Simulation summary

Sb-for-Si substitution at the (112)[1-10] symmetric tilt grain boundary in WSi2 with the C11b structure (solute coverage of one atom per 0.82 nm²) was studied in DFT (PBEsol) (remark: not checked against measurements; the solute relaxes over 1 Å off that site), where its segregation energy from a substitutional site in bulk WSi2 (negative if bound) (most stable site) equals -1.15 eV.